Computed values

Task: estimate the r²SCAN result for Al4N3P (space group P3m1, #156).
Answer: D(E) averaged from about 0.4 eV below to about 0.4 eV above EF 0.037 states/eV per atom